[DD-r²SCANH with spin-orbit coupling] zinc-blende CdTe (F-43m): excess of the least direct gap over the band gap by DD-r2SCANH = 0.00 eV